orthorhombic Nb2CoB2 (niobium cobalt boride) [Immm] / DFT (r2SCAN) / maximum ρλ over the transport axes 24.3 ×10⁻¹⁶ Ω m²
triclinic As4Cu6S12Zn3 [P1] / DFT (r2SCAN) / hole effective mass mh* at 5° to the [111] axis 0.45 mₑ / hole effective mass mh* at 3° to the [1−10] axis 1.1 mₑ / hole effective mass mh* at 7° to the [11−1] axis 1.8 mₑ
rhombohedral Mg2Pd4AuTe (magnesium palladium gold telluride) [R-3m] / DFT (r2SCAN) / reflectivity at 450 nm 48 % / reflectivity at 550 nm 45 % / reflectivity at 633 nm 49 % / reflectivity at 650 nm 51 %
ZrVI6 [P-31m] / hybrid DFT (HSE06) / calculated direct band gap 2.21 eV / calculated band gap in the presence of spin-orbit coupling 2.11 eV
monoclinic BaLaSb2Se6 [P2_1/c] / r²SCAN+rVV10 / rate of change of the band gap with pressure -142 meV/GPa / calculated volumetric deformation potential of the energy gap 4.98 eV / calculated rate of change of the minimum vertical gap with the natural logarithm of volume 5.80 eV / K 35.2 GPa
rhombohedral Li2Ba2PuO6 (lithium barium plutonium oxide) [R-3m] / DFT (r2SCAN) / distance to the convex hull 29 meV/atom / E_coh 5.23 eV atom⁻¹ / mass density 6.48 g/cm^3 / SOC-corrected formation energy -2.763 eV atom⁻¹
Cs4MnS4 [P42/nmc] / r²SCAN+rVV10 / magnetisation μ0M 0.11 T
tetragonal Zr2WRu5B2 (zirconium tungsten ruthenium boride) [P4/mbm] / DFT (r2SCAN) / ε″ (interband, 3 eV) 28 / ε″ (interband, 5 eV) 15